CH overlayer on Rh(100), 1.16 nm² cell
functional: optB88-vdW//rev-vdW-DF2
mean formation energy per adsorbate (10.3 per nm², against CH4(g) and H2(g)): 0.81 eV
mean formation energy per adsorbate (12.0 per nm², against CH4(g) and H2(g)): 1.01 eV
mean formation energy per adsorbate (13.8 per nm², against CH4(g) and H2(g)): 1.20 eV